First-principles data

Task: estimate the HSE06+SOC result for electrons as charge carriers in BaF6Te (No. 43).
Answer: 900 K Seebeck coefficient when doped to 1e+18 carriers per cubic centimeter -748 μV/K, 900 K Seebeck coefficient when doped to 1e+19 carriers per cubic centimeter -549 μV/K, 900 K Seebeck coefficient when doped to 1e+20 carriers per cubic centimeter -351 μV/K and 900 K Seebeck coefficient when doped to 1e+21 carriers per cubic centimeter -151 μV/K

Task: estimate the DFT-r2SCAN result for Mn4P6ON12 (I-43m) (at 600 K).
Answer: 100 × F_cubic/F_harmonic at classical thermal displacements 16, % of heat-carrying phonon scattering from 4ph processes 8 and percentage contribution of tunneling to thermal conductivity 5

Q: What does DFT-r2SCAN give for BaPr2PdO5 (barium praseodymium palladium oxide) (No. 127)?
A: The mean on-site force constant Φii of Ba is 69 N/m, the mean on-site force constant Φii of Pr is 217 N/m, the mean on-site force constant Φii of Pd is 383 N/m and the mean on-site force constant Φii of O is 153 N/m.

Task: estimate the DFT-r2SCAN result for K5ThF9 (Cmc21).
Answer: ν of the strongest IR band 339 1/cm, integrated intensity of the strongest infrared absorption band 393 km/mol, total IR intensity 2909 km/mol and highest LO frequency of the IR-active modes 465 1/cm

Q: What does DFT-r2SCAN give for BaFS2Sc (No. 123) (600 K)?
A: The κph ∥ a is 2.2 W/(m K), the κ_lat (b axis) is 2.2 W/(m K) and the κL,c is 2.7 W/(m K).

Q: What does DFT-r2SCAN give for Mg(NO3)2 (magnesium dinitrate) (No. 205)?
A: The static εr is 5.

Task: estimate the r2SCAN+U result for CuNi2O4 (copper nickel oxide) (No. 227).
Answer: minimum copper–oxygen bond distance d_min 1.91 Å and minimum nickel–oxygen bond distance d_min 1.96 Å

Task: estimate the r2SCAN+SOC result for electrons as charge carriers in GeS4Zn2 (No. 121).
Answer: 900 K Seebeck coefficient when doped to 1e+18 carriers per cubic centimeter -705 μV/K, 900 K Seebeck coefficient when doped to 1e+19 carriers per cubic centimeter -507 μV/K, 900 K Seebeck coefficient when doped to 1e+20 carriers per cubic centimeter -316 μV/K and 900 K Seebeck coefficient when doped to 1e+21 carriers per cubic centimeter -148 μV/K

Task: estimate the r2SCAN+U result for Ba2FeTaO6 (barium iron tantalate) (No. 225).
Answer: atomic volume 13 Å³/atom

Task: estimate the r2SCAN+SOC result for electrons in Rb3Au3Sb2 (R-3m).
Answer: (S²σ/τ)_max at T = 300 K subject to abs(S) ≥ 100 μV/K 3.2 ×10¹⁰ W/(m K² s) and (S²σ/τ)_max at T = 600 K subject to abs(S) ≥ 100 μV/K 30 ×10¹⁰ W/(m K² s)

Task: estimate the r2SCAN+SOC result for electrons in Ca2InN (Cmcm) (remark: The undoped crystal's own electrons and holes change the coefficient by 10 μV/K or more up to 10²¹ per cm³ at 300 K, up to 10²¹ at 600 K and up to 10²¹ at 900 K, and the second set's often at heavier doping and lower temperature too. Those values, of which some even have their sign reversed, hang on the overlap, and on giving electrons and holes the same relaxation time. r2SCAN can close a real gap. HSE06 gives these bands no gap).
Answer: 900 K Seebeck coefficient when doped to 1e+18 carriers per cubic centimeter 10 μV/K, 900 K Seebeck coefficient when doped to 1e+19 carriers per cubic centimeter 10 μV/K, 900 K Seebeck coefficient when doped to 1e+20 carriers per cubic centimeter 10 μV/K and 900 K Seebeck coefficient when doped to 1e+21 carriers per cubic centimeter 2 μV/K

Q: What does DFT-r2SCAN give for MgAl2O4 spinel (Fd-3m)?
A: The 1D RMS atomic displacement (O, 0 K) is 4.9 pm, the 1D RMS atomic displacement (O, 300 K) is 6.2 pm, the 1D RMS atomic displacement (Mg, 0 K) is 4.6 pm, the 1D RMS atomic displacement (Mg, 300 K) is 6.2 pm, the 1D RMS atomic displacement (Al, 0 K) is 4.2 pm and the 1D RMS atomic displacement (Al, 300 K) is 5.7 pm.

Q: What does DFT-r2SCAN give for spinel magnesium thioaluminate (600 K)?
A: The phonon frequency below which 50% of the heat is carried is 77 1/cm and the phonon frequency below which 90% of the heat is carried is 241 1/cm.

Task: estimate the HSE06+SOC result for electrons in CsGa7 (R-3m).
Answer: (S²σ/τ)_max at T = 300 K 13 ×10¹⁰ W/(m K² s), (S²σ/τ)_max at T = 600 K 24 ×10¹⁰ W/(m K² s) and (S²σ/τ)_max at T = 900 K 29 ×10¹⁰ W/(m K² s)

Task: estimate the DFT-HSE06 result for the Si 2p3/2 photoelectron line of GeO4Si (No. 152).
Answer: core-level binding energy referenced to the VBM 98.40 eV

Q: What does DFT-r2SCAN give for ZnNi(CN)4 (zinc nickel cyanide) (No. 132)?
A: The most intense Raman peak is 2274 1/cm, the area % of the strongest Raman peak is 41, the scattering efficiency of the most intense Raman band is 280 ×10⁻⁹ per cm per sr, the total Raman scattering efficiency is 690 ×10⁻⁹ per cm per sr and the average high-frequency dielectric constant ε∞ is 2.68.

Q: What does DFT-r2SCAN give for MgCdO2 (magnesium cadmium oxide) (No. 166) (300 K)?
A: The lattice thermal conductivity along the a axis within a single 100 nm grain is 7.1 W/(m K), the intragranular κ_lat along the b axis (grain size 100 nm) is 7.1 W/(m K) and the grain-interior phonon thermal conductivity parallel to c at 100 nm grain size is 4.8 W/(m K).

Q: What does HSE06+SOC give for p-type carriers in Ca3CrN4 (calcium chromium nitride) (No. 62)?
A: The (S²σ/τ)_max at T = 300 K is 7.3 ×10¹⁰ W/(m K² s), the (S²σ/τ)_max at T = 600 K is 16 ×10¹⁰ W/(m K² s) and the (S²σ/τ)_max at T = 900 K is 22 ×10¹⁰ W/(m K² s).

Task: estimate the r2SCAN+U result for CoAuO2 (R-3m).
Answer: highest phonon frequency ω_max 699 1/cm, ωLO,max at Γ 699 1/cm, phonon band center 385 1/cm, Debye temperature from the first moment of the phonon density of states 740 K, widest phononic band gap 47 1/cm and E_ZPE 71.7 meV per atom

Task: estimate the r2SCAN+rVV10 and r2SCAN result for C4H7KO6 (Cc).
Answer: maximum longitudinal piezoelectric coefficient e33* 0.67 C/m2, largest longitudinal piezoelectric charge coefficient 11.8 pC/N, magnitude of the piezoelectric charge constant under hydrostatic pressure 6.2 pC/N, maximum longitudinal piezoelectric voltage coefficient 252 mV m/N, highest electromechanical coupling constant K² (thickness mode) 10.3 % and largest thickness-shear coupling k² 4.7 %

Task: estimate the r2SCAN+SOC result for electrons in CuS2F (C2221) (remark: The undoped crystal's own electrons and holes change the coefficient by 10 μV/K or more up to 10²¹ per cm³ at 300 K, up to 10²¹ at 600 K and up to 10²¹ at 900 K, and the second set's often at heavier doping and lower temperature too. Those values hang on the overlap, and on giving electrons and holes the same relaxation time. r2SCAN can close a real gap. HSE06 gives these bands no gap).
Answer: 900 K Seebeck coefficient when doped to 1e+18 carriers per cubic centimeter -12 μV/K, 900 K Seebeck coefficient when doped to 1e+19 carriers per cubic centimeter -12 μV/K, 900 K Seebeck coefficient when doped to 1e+20 carriers per cubic centimeter -13 μV/K and 900 K Seebeck coefficient when doped to 1e+21 carriers per cubic centimeter -18 μV/K

Q: What does DFT-r2SCAN give for BaVS3 (barium vanadium trisulfide) (No. 9) (600 K)?
A: The frequency ω at which the normalized cumulative κL of 100 nm grains reaches 50% is 46 1/cm and the frequency ω at which the normalized cumulative κL of 100 nm grains reaches 90% is 282 1/cm.

Task: estimate the r2SCAN+SOC result for electrons as charge carriers in NaO6ScSi2 pyroxene (remark: The electrons are so heavy that they may hop rather than move in bands, which the calculation assumes).
Answer: 300 K Seebeck coefficient when doped to 1e+18 carriers per cubic centimeter -766 μV/K, 300 K Seebeck coefficient when doped to 1e+19 carriers per cubic centimeter -568 μV/K, 300 K Seebeck coefficient when doped to 1e+20 carriers per cubic centimeter -371 μV/K and 300 K Seebeck coefficient when doped to 1e+21 carriers per cubic centimeter -181 μV/K

Q: What does r2SCAN+rVV10 give for TlAuH2Cl8 (P-1)?
A: The lattice vibrational free energy at 50 K is 56 meV per atom, the lattice vibrational free energy at 100 K is 50 meV per atom, the lattice vibrational free energy at 200 K is 27 meV per atom, the lattice vibrational free energy at 298 K is -5 meV per atom, the lattice vibrational free energy at 600 K is -142 meV per atom and the lattice vibrational free energy at 1000 K is -380 meV per atom.

Q: What does r2SCAN+SOC give for LaAlGe (lanthanum aluminum germanide) (No. 109) (remark: The undoped crystal's own electrons and holes change the coefficient by 10 μV/K or more up to 10²⁰ per cm³ at 300 K, up to 10²¹ at 600 K and up to 10²¹ at 900 K, and the second set's often at heavier doping and lower temperature too. Those values, of which some even have their sign reversed, hang on the overlap, and on giving electrons and holes the same relaxation time. r2SCAN can close a real gap. HSE06 gives these bands no gap)?
A: The Seebeck coefficient along a at zero doping and T = 300 K is -14 μV/K, the Seebeck coefficient along a at zero doping and T = 600 K is -3 μV/K, the Seebeck coefficient along a at zero doping and T = 900 K is -3 μV/K, the thermopower S (undoped, c direction, 300 K) is 14 μV/K, the thermopower S (undoped, c direction, 600 K) is 14 μV/K and the thermopower S (undoped, c direction, 900 K) is -1 μV/K.

Q: What does r2SCAN+SOC give for electrons as charge carriers in calcium metaborate-I?
A: The 900 K Seebeck coefficient when doped to 1e+18 carriers per cubic centimeter is -558 μV/K, the 900 K Seebeck coefficient when doped to 1e+19 carriers per cubic centimeter is -361 μV/K and the 900 K Seebeck coefficient when doped to 1e+20 carriers per cubic centimeter is -176 μV/K.

Q: What does r2SCAN+U give for KV(HPO3)2 (Cmc21)?
A: The formation energy is -2.1 eV/atom.

Task: estimate the DFT-r2SCAN result for CdSiP2 (cadmium silicon diphosphide) (No. 122).
Answer: (∂Eg/∂T)_V at 300 K -0.28 meV/K, explicit (electron-phonon) part of the zero-point shift of Eg -65 meV and constant-volume vibrational band-gap renormalisation at 300 K -119 meV

Task: estimate the DFT-r2SCAN result for AgZn2AlO4 (silver zinc aluminum oxide) (No. 121).
Answer: mean longitudinal optical phonon energy 61 meV

Task: estimate the HSE06+SOC result for HgBeTe2 (mercury beryllium telluride) (No. 8).
Answer: intrinsic σ/τ at 900 K 0.0011 ×10¹⁸ per Ω m s

Task: estimate the DFT-r2SCAN result for Ba3CaF8 (I4/mmm).
Answer: rms atomic displacement of barium per Cartesian direction at 298 K 0.089 Å, rms atomic displacement of calcium per Cartesian direction at 298 K 0.095 Å and rms atomic displacement of fluorine per Cartesian direction at 298 K 0.114 Å

Task: estimate the r2SCAN+rVV10 result for MgCdSe2 (magnesium cadmium selenide) (No. 26).
Answer: minimum magnesium–selenium bond distance d_min 2.56 Å and minimum cadmium–selenium bond distance d_min 2.64 Å